Within r²SCAN+rVV10, As₆O₂₆Sr₁₀ (space group P-6, #174) is found to have a net magnetic moment of 0.0 μB per atom.
F₁₅Ge₅NbO (space group P1, #1) was studied in r²SCAN+rVV10, where its net magnetic moment equals 0.0 μB per atom.
ClCu₁₀MnRbS₁₂Sb₄ (space group Fmm2, #42) was studied in HSE06, where its net magnetic moment equals 0.2 μB per atom.
Ag₆BiS₈Sb (space group P-42m, #111) was studied in r²SCAN+rVV10, where its net magnetic moment equals 0.0 μB per atom.
Pt₂SSe (space group P-4, #81) was studied in HSE06, where its net magnetic moment equals 0.0 μB per atom.
Within rev-vdW-DF2, Se₄TiZr (space group P2/m, #10) is found to have a net magnetic moment of 0.0 μB per atom.
Within r²SCAN+rVV10, Ba₄Cs₅Nb₄O₁₆ (space group Cmcm, #63) is found to have a net magnetic moment of 0.0 μB per atom.
Within r²SCAN+rVV10, Ag₂F₃₀Hg₄Ni₃ (space group P-3, #147) is found to have a net magnetic moment of 0.0 μB per atom.
Within r²SCAN+rVV10, PdPt₄Te₈ (space group P-3m1, #164) is found to have a net magnetic moment of 0.0 μB per atom.
LaNi₈PrRu₂ (space group Pmmm, #47) was studied in r2SCAN (remark: 4f moments left out), where its net magnetic moment equals 0.5 μB per atom.
Within r2SCAN, Au₂Pt (space group P-3m1, #164) is found to have a net magnetic moment of 0.0 μB per atom.
Within r²SCAN+rVV10, CuS₃SbSr (space group Pmn2₁, #31) is found to have a net magnetic moment of 0.0 μB per atom.